DFT results

r²SCAN+rVV10 gives a nanosheet of romarchite (SnO) (2-layer) an ionization potential of 4.7 eV. In experiments on SnO (P4/nmm), the ionisation energy is 4.65 eV (film, p-type, measured in air, photoelectron spectroscopy in air).
r²SCAN+D3(BJ)-ATM predicts that the (11-20) surface plane of rhombohedral ordered In0.5Ga0.5O (R-3m, #166) (9.0 Å thick) has an ionization potential of 4.3 eV.
HSE06+D3 predicts that a nanosheet of rhombohedral At2 F1 La1 (R3m, #160) (layer count 1) has an ionization potential of 6.4 eV.
HISS gives the (11-20) surface of Cd3HgTe4 (P3m1) (9.2 Å film) an ionization potential of 6.0 eV.
HSE06 predicts that the (0001) surface plane of rhombohedral In2 Te3 (R-3c, #167) (10.0 Å thick) (remark: doubtful: this k-mesh is coarse for a metal) has an ionization potential of 5.9 eV.
SCAN+rVV10 predicts that a (001) film of MgZrN2 (about 11 Å thick ({11-20} on the underlying hexagonal axes)) has an ionization potential of 3.8 eV.
HSEsol gives the (100) surface plane of tetragonal ordered Cd0.2Hg0.8Se0.4Te0.6 (I-4m2, #119) (6.8 Å thick) an ionization potential of 5.5 eV.
r²SCAN predicts that the (100) surface plane of orthorhombic S1 Se1 Te1 Zn3 (Imm2, #44) (8.1 Å thick) has an ionization potential of 5.5 eV.